Cu [Fm-3m], brittle cleavage along a (100) sheet of P solutes occupying Cu lattice sites, 3.92 P per nm² or 1 per 4 primitive cells of the plane, neutral cell, cut between atomic planes 1.79 Å apart; DFT-r2SCAN; rigid separation energy (at a rigid opening of 0.25 Å) 0.241 J/m²; rigid separation energy (at a rigid opening of 0.45 Å) 0.605 J/m²; rigid separation energy (at a rigid opening of 0.54 Å) 0.785 J/m²; rigid separation energy (at a rigid opening of 0.65 Å) 1.006 J/m²; rigid separation energy (at a rigid opening of 0.9 Å) 1.471 J/m²; rigid separation energy (at a rigid opening of 1.4 Å) 2.157 J/m²
TiN [Fm-3m], brittle cleavage along a (100) sheet of Nb solutes occupying Ti lattice sites, 2.79 Nb per nm² or 1 per 4 primitive cells of the plane, neutral cell, cut between atomic planes 2.12 Å apart, with Ti and N outermost on both sides; DFT-r2SCAN; rigid separation energy (at a rigid opening of 2.2 Å) 3.307 J/m²; rigid separation energy (rigidly separated, far apart) 3.645 J/m²